DFT results

## (001)-oriented TiO2/SnO2 superlattice in the rutile structure, 3 and 1 cation planes in turn, stress-free, space group Imma, the ideal rutile cell's axes a ≤ b, single domain at 0 K and fixed strain
r2SCAN+rVV10 with PBEsol's Born charges and ε∞ results
remark: this method missed its lab check; undoped rutile TiO2 comes out much too soft
orientationally averaged static dielectric constant: 136
static dielectric constant along the stacking direction: 167
static k-value in the a direction: 120
static dielectric tensor component εbb: 120
static permittivity parallel to the c axis: 167

## one added water molecule (whole or as two hydroxyls) in amorphous In-Zn oxide (In:Zn = 2:1), at a site beside a void where it rests at charge 0 as two hydroxyls, with O bonded to In at 2.19 Å, In at 2.22 Å, In at 2.29 Å, and O bonded to In at 2.14 Å, In at 2.22 Å, In at 2.50 Å, Fermi level at the conduction band minimum, against water vapour
r2SCAN results
remark: a learned potential made the glass; not checked against measurements, and a related check on crystals missed; without dispersion; one site in one model
formation energy in charge state 0: -0.94 eV

## zinc-blende SiGe [F-43m], germanium–silicon divacancy (v_Ge–v_Si), an ordered alloy, charge +1, spin 1/2, about Cs symmetry, nucleus: Ge with 4 Si at 2.38 to 2.44 Å, 5.97 Å from the atom with the most spin, mean of 2 alike
HSE06 results
remark: the isotropic part lacks core polarization
smallest-magnitude principal value of the ⁷³Ge hyperfine tensor: -8.55 MHz
germanium-73 hyperfine tensor eigenvalue with the middle absolute value: -8.63 MHz
principal component of A(⁷³Ge) with the largest absolute value: -12.4 MHz

## gaseous WCl3(NH2), name: amidotrichlorotungsten
ωB97X-D3(BJ) results
maximum Cl–W–N valence angle: 115 °

## Cl-terminated rutile TiO2(110) with terminal and bridging chlorine coverages of 2.6 and 2.6 nm⁻², respectively, etch step *TiCl + HCl(g) → *TiCl-Cl + H (on 1 O) (HCl splitting its H-Cl bond), in-plane supercell area: 1.15 nm2
r2SCAN+rVV10 results
remark: includes the strain of a crowded layer; sensitive to the slab's thickness; the saddle covers only a later part of the step
qTS(Ti) of the reacting atom (Bader): 2.33 e
qTS(O) of the reacting atom (Bader): -1.06 e
qTS(Cl) of the reacting atom (Bader): -0.43 e
qTS(H) of the reacting atom (Bader): 0.45 e

## the Al vacancy on La-terminated C15 Al2La(331), ideal cut, lowest-energy termination
RPBE results
remark: the same calculation in r2SCAN missed its lab check on pure metals' adatoms; this ideal face wouldn't be stable in equilibrium
diffusion barrier Em along [-110]: 1.05 eV
E_f + Em, diffusion ∥ [-110], stoichiometric, 300 °C: 1.49 eV
migration energy in the [-110] direction referenced to the lowest metastable state on the path: 0.74 eV

## gas-phase dissociation c-C2H4O → C2H3O (SMILES [CH]1CO1) + H, parent molecule: ethylene oxide
ωB97M-V//ωB97X-D3(BJ) results
remark: not checked against measurements
bond cleavage energy at 0 K: 4.41 eV

## reaction Ru(acac)2(CO)2* → Ru(acac)(CO)2* + acac* on Ru(0001) precovered with 7.5 H per nm², 1.59 nm² cell, acac: acetylacetonate
harmonic transition-state theory on rev-vdW-DF2 results
remark: this method missed its lab check on clean surfaces' barriers; any barrier to entering the layer is left out; the saddle is mainly another motion than the bond's breaking; may be too fast, as any rise to the separated fragments isn't counted
base-10 logarithm of the reaction probability per incident gas molecule at 300 °C, if not blocked by the layer: 0.0

## amorphous InGaZnO4, O atom (of a hydroxyl; neighbours Ga at 1.89 Å (which has 5 O), In at 2.08 Å (5 O); H at 1.013 Å; 1.01 Å from the defect) at interstitial H (charge +1; as a hydroxyl; nearest metals Ga at 2.5 Å, In at 2.6 Å, In at 2.7 Å, In at 2.9 Å and Ga at 2.9 Å)
r2SCAN with half a core hole results
remark: such values missed their lab check; a learned potential made the glass; includes a lasting rearrangement of the glass
O K-edge NEXAFS onset shift referenced to the same atom without the defect: 1.49 eV
O K-edge XAS centroid shift vs. the same atom in the defect-free structure: 1.63 eV

## reaction RhCp(CO)2* → RhCp(CO)* + CO* on Rh(111)
optB88-vdW//rev-vdW-DF2 results
remark: this method puts whole depositions too far uphill
energy of reaction with all species adsorbed separately: -0.46 eV

## monoclinic HfO2 [P21/c], P on O's site, charge +2, spin 1/2, on the O site with 3 Hf at a mean 2.08 Å, about C1 symmetry, nucleus: O with 4 Hf at 2.04 to 2.27 Å, 2.55 Å from the atom with the most spin
HSE06 results
remark: this charge is never the stable one
p-projected spin magnetization within the atom's PAW sphere: 0.016 electrons

## N_O defect in a-In-Ga-Zn-O with a cation ratio of In:Ga:Zn = 2:1:1, defect charge state 0, N forming bonds of 1.93 Å with Ga and of 2.12 and 2.25 Å with In
r2SCAN results
remark: a learned potential made the glass
q_Bader of that N: -1.15 e

## dried amorphous SiO2, with strained, exposed Si and 1.4 free OH per nm², surface Si atom (bonded to 3 O, and to O of the adsorbate; 1.3 Å below the adsorbate-free surface's top heavy atom) beside reacted MoOCl4 (inserted into a surface Si-O bond), coverage 0.69 per nm²
PBEsol ΔSCF on r2SCAN+rVV10 geometries results
remark: its lab check passed, but had no case like this; one small patch, and a learned potential made the glass; the surface is metastable, as it has a lower form; other products may be lower
Si 2p3/2 XPS peak position on a binding-energy scale zeroed at the adsorbate-free surface's vacuum level and calibrated with one measured line: 108.83 eV
binding energy offset of the silicon 2p3/2 photoemission peak from the substrate's own peak: 0.26 eV

## Co(0001) (clean surface), ordered monolayer of the alkyne C14H26 (R-C≡CH → RCC* + ½ H2, R = dodecyl), surface density 3.81 molecules per nm², 1 in each cell
r2SCAN+rVV10 on rev-vdW-DF2 geometries results
remark: not checked against measurements; uncertain by about 0.2 μB
coating-induced spin moment change of the ferromagnetic slab: -0.3 μB per molecule

## amorphous 4:2:3 indium-gallium-zinc oxide, Zn atom (bonded to 5 O at 1.96 to 2.34 Å), pristine structure from quench run 2
r2SCAN results
remark: such values missed their lab check; a learned potential made the glass
nuclear quadrupole coupling constant C_Q of ⁶⁷Zn: -14.0 MHz
asymmetry parameter η of the electric field gradient tensor: 0.66

## hydroxylated monoclinic ZrO2(-111), with 4.5 bridging OH per nm², reaction aniline → NHPh* + H* (by N-H scission), 1.33 nm² cell, gas at 10 Pa
transition-state theory on optB88-vdW//r2SCAN+rVV10 results
remark: r2SCAN+rVV10 missed its lab check on sticking probabilities; includes a rearrangement of the surface; with estimated vibrations
common logarithm of the forward reaction rate coefficient (per second, from the adsorbed state) at 250 °C: 4.6